Calculated properties

* reaction RhCp(CO)2* → RhCp(CO)* + CO* on Rh(211) precovered with 7.9 O per nm², surface cell area 1.78 nm²: harmonic transition-state theory on RPBE//rev-vdW-DF2 (remark: the layer rearranges into a higher form than its reference, and a lower one may exist; an adsorbate's ring lies on the surface, and has nearly left its metal; the barrier may be too high, as the path starts above the reactants' lowest state; may be too fast, as any rise to the separated fragments isn't counted; the reactant is unbound in this method, so this means little) log₁₀ of the forward rate constant k$_{f}$ (s⁻¹) at 200 °C 6.3, log₁₀ of the forward rate constant k$_{f}$ (s⁻¹) at 300 °C 7.4, log₁₀ of the forward rate constant k$_{f}$ (s⁻¹) at 400 °C 8.3
* Ru(CH$_{2}$CHCHCH$_{2}$)(CO)$_{3}$* → Ru(CH$_{2}$CHCHCH)(CO)$_{3}$* + H* on Ru(0001) already carrying 10.1 × 10¹⁴ O adatoms/cm², surface cell area 1.59 nm²: harmonic transition-state theory on r2SCAN+rVV10//rev-vdW-DF2 (remark: the same calculation in rev-vdW-DF2 missed its lab check on clean surfaces' barriers; a ligand is bound by another atom than usual; may be too fast, as any rise to the separated fragments isn't counted) log₁₀ of the forward rate constant k$_{f}$ (s⁻¹) at 200 °C 3.6, log₁₀ of the forward rate constant k$_{f}$ (s⁻¹) at 300 °C 5.2, log₁₀ of the forward rate constant k$_{f}$ (s⁻¹) at 400 °C 6.4
* scission of MeCpH* into MeCp* and H* on the Ir(100) slab, MeCpH: 1-methylcyclopentadiene: harmonic transition-state theory on rev-vdW-DF2 (remark: this method missed its lab check on barriers) log₁₀ of the forward rate constant k$_{f}$ (s⁻¹) at 200 °C 11.1, log₁₀ of the forward rate constant k$_{f}$ (s⁻¹) at 300 °C 11.6, log₁₀ of the forward rate constant k$_{f}$ (s⁻¹) at 400 °C 11.9, log₁₀(k_−1/s⁻¹), reverse step, per site with θ = 1 for each reacting adsorbate, T = 300 °C 3.6, log10 of the reaction probability per incident gas molecule at 300 °C 0.0
* CH$_{3}$OH* → CH$_{3}$O* + H* on Mo(110) already carrying 8.9 × 10¹⁴ Cl adatoms/cm², surface cell area 1.12 nm²: harmonic transition-state theory on optB88-vdW//rev-vdW-DF2 (remark: the same calculation in rev-vdW-DF2 missed its lab check on clean surfaces' barriers) log₁₀ of the forward rate constant k$_{f}$ (s⁻¹) at 200 °C 3.0, log₁₀ of the forward rate constant k$_{f}$ (s⁻¹) at 300 °C 4.2, log₁₀ of the forward rate constant k$_{f}$ (s⁻¹) at 400 °C 5.1, log10 of the reactive sticking coefficient at 300 °C, neglecting site blocking by the layer -8.3